First-principles data

HfTiZrSe₄Te₂ (Cm) was studied in r2SCAN (remark: doubtful: it includes the strain energy of another functional's geometry), where its enthalpy of mixing ΔH_mix from the C2/m end members Hf₂ZrSe₄Te₂ and Ti₂ZrSe₄Te₂ equals 4.915 meV atom⁻¹.